r2SCAN+rVV10 predicts that In2O3(110) with a LiZnN(110) overlayer has a work of separation W_sep of 2.58 J/m^2, a minimum interfacial distance of 1.90 Å and an interface dipole Δ of -0.491 eV.
r2SCAN+rVV10 predicts that Pm-3m BaNbO3(100) on Fm-3m Ar(100) (remark: this method failed a lab check: work of separation) has a work of separation W_sep of 0.180 J/m^2.
r2SCAN+rVV10 gives CdF2(110) with a TmMg(110) overlayer (remark: this method failed a lab check: work of separation) a work of separation W_sep of 3.62 J/m^2.
r2SCAN+rVV10 gives SrO(100) with an YGe(010) overlayer (remark: this method failed a lab check: work of separation) a work of separation W_sep of 0.692 J/m^2.
r2SCAN+rVV10 predicts that P6322 Ni3N(0001) on F-43m AlSb(111)B, fit 2 (remark: this method failed a lab check: work of separation) has a work of separation W_sep of 2.97 J/m^2.
r2SCAN+rVV10 predicts that CdF2(111) with a NdCd(100) overlayer, fit 3 (remark: this method failed a lab check: work of separation) has a work of separation W_sep of 3.05 J/m^2.
r2SCAN+rVV10 gives P-3m1 La2O3(0001) on P63/mmc InSe(0001) a work of separation W_sep of 0.420 J/m^2, a minimum interfacial distance of 3.36 Å and an interface dipole Δ of 0.0550 eV.
r2SCAN+rVV10 predicts that Nb2O5(100) with a cubic ZnS(110) overlayer has a work of separation W_sep of 0.447 J/m^2, a minimum interfacial distance of 1.99 Å and an interface dipole Δ of 0.209 eV.